Computed values

clean molybdenum (110) surface, reaction TaCl5 → TaCl4* + Cl* at a full inhibitor layer of butanethiol (bound by BuSH → C4H9S* + ½ H2; 5.9 per nm²), surface cell area 1.54 nm², p = 10 Pa | transition-state theory on rev-vdW-DF2//r²SCAN+rVV10 (remark: not checked against measurements; from a constrained structure, not a true saddle; its electronic state is in doubt; the final products' energy is unknown; the inhibitors move aside, over an unknown barrier; the top may be a constrained point on the way into the layer; with estimated vibrations) | log10 of the net rate per site in s⁻¹, ignoring competing reactions (250 °C): -28.2 | log10 of the net rate per site in s⁻¹, ignoring competing reactions (400 °C): -22.1 | log10 of the net rate per site in s⁻¹, ignoring competing reactions (550 °C): -18.2
ScBr3 adsorbed on Al/Sc-terminated Al3Sc(111) | RPBE//rev-vdW-DF2 (remark: the same calculation in rev-vdW-DF2 missed its lab check on binding energies) | harmonic free energy of adsorption at 10 Pa (200 °C): -0.58 eV | harmonic free energy of adsorption at 10 Pa (300 °C): -0.31 eV | harmonic free energy of adsorption at 10 Pa (400 °C): -0.04 eV
gas-phase dissociative electron attachment e⁻ + SiMe3(NMe2) → SiMe2(NMe2)⁻ + CH3 | B2GP-PLYP-D3(BJ)//ωB97X-D3(BJ) (remark: not checked against measurements) | thermochemical threshold energy at 0 K: 3.02 eV
w-Al0.67Sc0.33N with 12.5% O on the anion sublattice and 4.17% compensating vacancies on the cation sublattice, zero stress, single Al30Sc16N42O6 SQS, monodomain state | LDA (remark: not checked against measurements) | elastic constant C11: 277 GPa | elastic constant C12: 146 GPa | elastic constant C13: 123 GPa | elastic constant C33: 168 GPa | elastic constant C44: 95 GPa
AlN (aluminum nitride) (P63mc), cleavage fracture on (01-12) planes, wurtzite structure, a corrugated cut whose sides interlock by 0.61 Å, with N outermost on both sides | r²SCAN (remark: this cut was chosen for its relaxed work, and a flat one may break fewer bonds) | traction (at a rigid opening of 1.05 Å): 52.8 GPa | traction (at a rigid opening of 1.4 Å): 38.9 GPa | traction (at a rigid opening of 1.9 Å): 12.3 GPa | traction (at a rigid opening of 2.6 Å): 5.92 GPa | traction (at a rigid opening of 3.6 Å): 1.89 GPa
extra Ru atom in OSG (SiCOH) in which one quarter of the bridges are CH2, charge q = 0, average of all cells | HSE06 on r²SCAN geometries (remark: not checked against measurements; the glass is a bond-switching model) | barrier to migrate 10 Å from its lowest site: 1.77 eV
non-polar orthorhombic (Pbcn) HfO2 with Y on 6.25% of the cation sites, compensating vacancies on 1.56% of the O sites and uncompensated vacancies on 1.56% of the O sites, fully relaxed, single Hf30Y2O62 SQS | r²SCAN (remark: not checked against measurements; an electronic state is unsure) | calculated band gap (counting any defect levels): 1.62 eV
gas-phase reaction Si(vinyl)(OMe)3 → SiH(OMe)3 + C2H2 | transition-state theory on PBE0-D3(BJ) (remark: not checked against measurements) | log10 of the high-pressure rate constant in s⁻¹ (200 °C): -28.8 | log10 of the high-pressure rate constant in s⁻¹ (300 °C): -21.4 | log10 of the high-pressure rate constant in s⁻¹ (400 °C): -16.2
Co(OH) + OH dissociation channel of the isolated Co(OH)2 molecule | CCSD(T)//ωB97X-D3(BJ) (remark: not checked against measurements) | bond dissociation energy at 0 K: 4.51 eV
nitrided SiO2 on (001) silicon, Si atom (bonded to 4 Si at 2.32 to 2.35 Å; 1.9 Å into the Si from the interface) in a stack | HSE06 (remark: one small model of the interface) | intrinsic-atomic-orbital (IAO) charge of Si (ground state): -0.10 e
RuF4 adsorbed on Al-terminated RuAl(100) with 9.3 × 10¹⁴ atoms/cm² of predeposited Al, surface cell area 1.07 nm² | rev-vdW-DF2 (remark: an adsorbed state may be short-lived) | shortest bond from adsorbate Ru to surface Al: 2.47 Å | shortest bond from adsorbate F to surface Al: 1.77 Å | longest Ru-F bond length within the adsorbate: 2.12 Å
La2Si2O7 in the amorphous state, reaction Si-O + H2O → Si-OH + H-O of one molecule with one Si-O bond, scission of one typical 1.59 Å bond, first shell of attacked Si: 4 O, of departing O: 1 Si + 2 La, O-centered angles involving this bond 95° and 119° | transition-state theory on r²SCAN+rVV10 (remark: not checked against measurements; a learned potential made the glass; other bonds change too; may be several orders of magnitude too high; the search is unsure in glasses with a metal; the attacked bond doesn't fully break; no tunnelling or back reaction) | log10 of the rate constant in s⁻¹ (once the molecule is beside the bond, 25 °C): -1.1 | log10 of the rate per bond in s⁻¹ (in equilibrium with the gas at 1 bar, 25 °C): -13.2
amorphous Al2O3 film on a monolayer of WSe2, Al atom (bonded to 6 O at 1.84 to 2.04 Å; 6.1 Å into the amorphous Al2O3 from the interface) in a stack | HSE06 on HSE06+D3(BJ) geometries (remark: one small model of the interface) | intrinsic-atomic-orbital (IAO) charge of Al (ground state): 1.27 e
chlorine at the coincidence-lattice interface between Cu(111) and the C-terminated (-1-1-1) face of cubic 3C-SiC, one solute atom per 0.72 nm², with SiC strained -1.4% and -1.4% to fit a 13:9 surface-cell match at 13.9° rotation | RPBE (remark: not checked against measurements; an idealized interface, with no sites tried inside the SiC) | segregation energy from a substitutional site in bulk Cu (negative if bound) (most stable site): -0.72 eV
amorphous 3:1:1 indium-gallium-zinc oxide, Ga atom (with a share of the trapped electrons; neighbours O at 1.85, 1.85, 1.89 and 1.91 Å; nearest metal In at 2.95 Å; 2.2 Å from the defect) at an O vacancy (charge 0; the missing O was bonded to 3 In and 1 Ga; nearest metals In at 2.1 Å, In at 2.1 Å, Ga at 2.2 Å, In at 2.4 Å and In at 2.6 Å) | HSE06 on r²SCAN geometries (remark: such values missed their lab check; a learned potential made the glass; it may ionize in a larger cell) | quadrupole coupling C_Q of ⁷¹Ga: 28.2 MHz | field-gradient asymmetry η: 0.57
otherwise H-covered Si(110), reaction SiH3Cl(g) → SiH2Cl* + H* (dissociative adsorption) at two bonded surface atoms (bare Si and bare Si), 1.25 nm² cell | transition-state theory on rev-vdW-DF2//r²SCAN+rVV10 (remark: r2SCAN+rVV10 missed its lab check on barriers) | log10 of the rate of crossing the barrier in s⁻¹ (from the gas at 1 Torr, per free site, 400 °C): 2.0 | log10 of the rate of crossing the barrier in s⁻¹ (from the gas at 1 Torr, per free site, 600 °C): 1.9 | log10 of the rate of crossing the barrier in s⁻¹ (from the gas at 1 Torr, per free site, 800 °C): 1.9 | log10 of the rate of crossing the barrier in s⁻¹ (from the gas at 1 Torr, per free site, 1000 °C): 1.9 | log10 of the rate constant of crossing the barrier in s⁻¹ (from the adsorbed state, 400 °C): 10.3 | log10 of the rate constant of crossing the barrier in s⁻¹ (from the adsorbed state, 600 °C): 10.7
gaseous CFClI, name: chlorofluoroiodomethyl radical | binary-encounter-Bethe (BEB) theory on Hartree-Fock orbitals with an ωB97M-V threshold (remark: not checked against measurements) | peak total electron-impact ionization cross section: 10.2 Å² | electron energy at the peak of the ionization cross section: 72 eV
a-InGaZnO4 at a low density of 5.24 g/cm³, O atom (bonded to 3 In; 3.27 Å from the defect) at an O vacancy holding one H (charge -1; as H on metal; the missing O was bonded to 1 In, 1 Ga and 1 Zn; nearest metals Zn at 1.5 Å, Ga at 1.9 Å, In at 2.2 Å, Zn at 2.7 Å and In at 3.1 Å) | HSE06 on r²SCAN geometries (remark: such values missed their lab check; a learned potential made the glass; metals trap two of the electrons, and in HSE06 such forms are almost never as stable as charge +1) | quadrupole coupling C_Q of ¹⁷O: 4.89 MHz
H-covered GaN(000-1), neutral Mg atom on Ga's site, H on three top atoms in four, 1.05 nm² cell | RPBE//r²SCAN+rVV10 (remark: r2SCAN+rVV10 missed its lab check; may include the trapping of the dopant's carrier; the polar slab has an unscreened field) | segregation energy from the sixth atomic layer to the second atomic layer (negative if favourable): -0.27 eV | segregation energy from the sixth atomic layer to the fourth atomic layer (negative if favourable): -0.03 eV
hydroxylated α-cristobalite SiO2(101) with 4.9 single silanols per nm², reaction O-MoCl3(OH)* + H2O → O-MoCl2(OH)2* + HCl (co-reactant's ligand exchange; following O-H* + MoCl5 → O-MoCl4* + HCl and then O-MoCl4* + H2O → O-MoCl3(OH)* + HCl; the grafted Mo is bonded to one O of the surface), 1.63 nm² surface cell | RPBE//r²SCAN+rVV10 (remark: r2SCAN+rVV10 missed its lab check on barriers) | activation barrier (from the adsorbed state): 0.76 eV | transition-state energy (relative to the separated reactants): 0.28 eV | reverse barrier (from the adsorbed products): 0.31 eV | overall barrier (largest rise from any state to a later one, desorption included): 0.76 eV
oxidative attack of Br2 on the Ga–Sb bond of the GaCl2(H2O)–SbH2 cluster model of GaSb in water, 3 extra explicit H2O, [etchant] = 1 M, multistep oxidation pathway | ωB97M-V/C-PCM//B3LYP-D4 (remark: this method missed its lab check; no saddle was found, so a constrained structure stands in for it; in ωB97M-V/SMD it lies below a neighboring minimum, so is no barrier from that side; includes the metal's uptake of water; the metal may hold too few waters) | Gibbs energy of the first transition state relative to the separated reactants (Sb-Br forms and Br-Br breaks, 25 °C): 4.3 kJ/mol
wurtzite Al0.67Sc0.33N with compensating vacancies on 2.08% of the cation sites and compensating vacancies on 2.08% of the N sites, stress-free, one quasi-random Al31Sc16N47 cell | LDA | lattice constant a: 3.264 Å | lattice constant c: 4.873 Å
OH⁻ + SiCl(OH)2 fragmentation channel in DEA to gaseous SiCl(OH)3 | ωB97M-V//ωB97X-D3(BJ) (remark: not checked against measurements) | thermochemical threshold energy at 0 K: 4.09 eV
reaction Ta(N(CH3)2)3(NH2)* → Ta(HN(CH3)2)(N(CH3)2)2(NH)* on N-terminated ε-TaN(10-11) | harmonic transition-state theory on r²SCAN+rVV10//rev-vdW-DF2 (remark: the same calculation in rev-vdW-DF2 missed its lab check on barriers) | log10 of the forward rate constant in s⁻¹ (200 °C): -5.2 | log10 of the forward rate constant in s⁻¹ (300 °C): -1.8 | log10 of the forward rate constant in s⁻¹ (400 °C): 0.6 | log10 of the backward rate constant in s⁻¹ (300 °C): -4.5
clean copper (111) surface, reaction [C5HF6O2]* + Ru(tmm)(CO)3 → [C5HF6O2]Ru(tmm)(CO)2* + CO (Ru(tmm)(CO)3 = tricarbonyl(trimethylenemethane)ruthenium) at a full inhibitor layer of hexafluoroacetylacetone (enol) (bound by Hhfac → C5HO2F6* + ½ H2; 2.7 per nm²), 1.48 nm² supercell | r²SCAN+rVV10 (remark: an unconfirmed saddle) | Bader charge of the reacting O atom at the transition state: -1.15 e | Bader charge of the reacting Ru atom at the transition state: 0.91 e | Bader charge of the reacting C atom at the transition state: 1.16 e
4H-SiC, hydrogen atom occupying a carbon lattice site, 4H, C k site, +1 charge state, off-center H, free-carrier scattering neglected, defect concentration 1×10²⁰ cm⁻³, directionally averaged | HSE06 (partly with r²SCAN force constants) + T-matrix and Boltzmann transport (remark: the same calculation in r2SCAN missed its lab check on dopants that give free carriers; the defect's scattering is probably a little low; from a small supercell, whose images affect the defect strongly; rough, as an atom is too loosely held to be harmonic) | lattice thermal conductivity at 300 K (with only the defect's force-constant change): 117 W/(m K)
corundum (Al2O3), phosphorus atom occupying an aluminum lattice site, N↑ − N↓ equivalent to 1 μB at q = -1 and 0 μB at q = -2 | r²SCAN (remark: such values missed their lab check) | emission width at 0 K (hole capture at charge -2): 0.62 eV
gas-phase reaction GaHEt2 → GaEt2 + H | PBE0-D3(BJ) (remark: not checked against measurements) | bond dissociation enthalpy at 298 K: 320.9 kJ/mol | reaction entropy at 298 K and 1 bar: 109 J/(mol K)
gas-phase abstraction MoHCp(CO)3 + OH → MoCp(CO)3 + H2O | collision theory for hard spheres 5 Å across (remark: not checked against measurements; no saddle was found, and the real rate may be far lower) | log10 of an upper bound on the rate constant in cm³ molecule⁻¹ s⁻¹ (100 °C, high-pressure limit): -9.3 | log10 of an upper bound on the rate constant in cm³ molecule⁻¹ s⁻¹ (200 °C, high-pressure limit): -9.2 | log10 of an upper bound on the rate constant in cm³ molecule⁻¹ s⁻¹ (300 °C, high-pressure limit): -9.2 | log10 of an upper bound on the rate constant in cm³ molecule⁻¹ s⁻¹ (400 °C, high-pressure limit): -9.1
monoclinic Ga2O3, osmium atom occupying a gallium lattice site, ground-state configuration in each charge state | r²SCAN (remark: the supercell may bias an open shell's anisotropy; not checked against measurements) | slope of the formation energy with tensile biaxial strain in the (001) plane (charge +1, Fermi level at the valence band top): -66 meV/% | slope of the formation energy with tensile strain under uniaxial stress along [100] (charge +1, Fermi level at the valence band top): 9 meV/%
zinc blende AlP (F-43m), yttrium atom occupying an aluminum lattice site, 1e20 neutral defects per cm³ at 300 K, in the relaxation time approximation | PBEsol (partly with r²SCAN force constants) + T-matrix and Boltzmann transport (remark: the same calculation in r2SCAN missed its lab check; from a small supercell, whose images affect the defect strongly) | phonon frequency (below which 50% of the heat is carried): 3.5 THz | phonon mean free path (below which 50% of the heat is carried): 78 nm
Si (Fd-3m) with N on 0.781% of the Si sites (3.9×10²⁰ cm⁻³), periodic array of neutral dopants, at the undoped r2SCAN lattice, site symmetry 3m, no spin-orbit coupling | r²SCAN (remark: not checked against measurements; another form is close in energy, and other methods may prefer it; other states lie between the host-like edges) | calculated change in the band gap on doping (between the host-like band edges): -0.027 eV